R-3m cesium oxide (0001)/P63/mmc molybdenum diselenide (0001) was studied in r²SCAN+rVV10, where its work of interfacial separation equals 0.394 J/m², its d_min (film–substrate) equals 3.58 angstrom and its potential step due to the interface dipole equals -2.67 eV.
P41212 Ti5Si4(100) on P63/mmc InGaO3(10-10) was studied in r²SCAN+rVV10 (remark: this method failed a lab check: work of separation), where its work of interfacial separation equals 2.59 J/m².
P63/mmc tungsten diselenide (0001)/Pmc21 InGaN2 (010) [wurtzite (10-10)] was studied in r²SCAN+rVV10, where its work of interfacial separation equals 0.642 J/m², its d_min (film–substrate) equals 2.97 angstrom and its potential step due to the interface dipole equals -0.539 eV.
Within r²SCAN+rVV10, P-3m1 Ge2Sb2Te5(0001) on F-43m CdSe(111)A is found to have a work of interfacial separation of 0.363 J/m², a d_min (film–substrate) of 3.18 angstrom and a potential step due to the interface dipole of -0.364 eV.
Pm-3m TmMg (100)/Fm-3m calcium (100) was studied in r²SCAN+rVV10, where its work of interfacial separation equals 1.40 J/m², its d_min (film–substrate) equals 3.53 angstrom and its work function difference (TmMg minus Ca) equals 0.287 eV.
Within r²SCAN+rVV10, I4/mcm Nb5Ge3 (101)/P-6m2 tungsten carbide (11-20) is found to have a work of interfacial separation of 5.00 J/m², a d_min (film–substrate) of 1.99 angstrom and a work function difference (Nb5Ge3 minus WC) of -1.02 eV.
P42/mnm magnesium fluoride (110)/F-43m TbNiSb (110) was studied in r²SCAN+rVV10, where its work of interfacial separation equals 1.20 J/m², its d_min (film–substrate) equals 2.21 angstrom and its potential step due to the interface dipole equals 0.391 eV.
P21/m hafnium triselenide (001)/Ibam silicon diselenide (110) was studied in r²SCAN+rVV10, where its work of interfacial separation equals 0.188 J/m², its d_min (film–substrate) equals 3.46 angstrom and its potential step due to the interface dipole equals 0.00670 eV.
Within r²SCAN+rVV10, R-3m NaRhO2 (10-14)/Pnma magnesium orthosilicate (100) is found to have a work of interfacial separation of 1.48 J/m², a d_min (film–substrate) of 1.94 angstrom and a potential step due to the interface dipole of 0.788 eV.
Within r²SCAN+rVV10, P63/mmc magnesium (0001)/R-3m KYS2 (10-14), lattice match 3 (remark: this method failed a lab check: work of separation) is found to have a work of interfacial separation of 0.447 J/m².
Within r²SCAN+rVV10, P63/mmc zirconium (0001)/Pm-3m NbIr3 (111) is found to have a work of interfacial separation of 5.20 J/m², a d_min (film–substrate) of 2.59 angstrom and a work function difference (Zr minus NbIr3) of -0.940 eV.
R-3m YOF(0001) on P63/mmc BaAgSb(0001) was studied in r²SCAN+rVV10, where its work of interfacial separation equals 0.267 J/m², its d_min (film–substrate) equals 2.86 angstrom and its potential step due to the interface dipole equals 0.150 eV.
Pm-3m TiTc (100)/Pm-3m strontium zirconate (100) was studied in r²SCAN+rVV10 (remark: this method failed a lab check: work of separation), where its work of interfacial separation equals 2.26 J/m².
R-3m cesium oxide (0001)/F-43m indium phosphide (111)B was studied in r²SCAN+rVV10, where its work of interfacial separation equals 1.01 J/m², its d_min (film–substrate) equals 2.02 angstrom and its potential step due to the interface dipole equals -2.95 eV.
Within r²SCAN+rVV10, Fm-3m calcium sulfide (100)/P4/nmm lithium hydroxide (001) is found to have a work of interfacial separation of 0.396 J/m², a d_min (film–substrate) of 2.10 angstrom and a potential step due to the interface dipole of 1.51 eV.
Within r²SCAN+rVV10, P21/c Ag2SiS3(001) on Cmc21 Si2N2O(010) is found to have a work of interfacial separation of 1.12 J/m², a d_min (film–substrate) of 2.26 angstrom and a potential step due to the interface dipole of -1.29 eV.